1. Nb$_4$GaC$_3$ [P6$_3$/mmc, hexagonal]: OFR2 (remark: doubtful: it includes the strain energy of another functional's geometry) heat of formation -0.7 eV/atom
2. Ca$_2$Pd$_2$Zn [Immm, orthorhombic]: DFT-r2SCAN heat of formation -0.7 eV/atom
3. InGa$_5$P$_3$Sb$_3$ [P3m1, trigonal]: DFT (LDA) (remark: doubtful: it includes the strain energy of another functional's geometry) heat of formation -0.1 eV/atom
4. BaSbO3 [C2/m]: DFT-r2SCAN heat of formation -2.3 eV/atom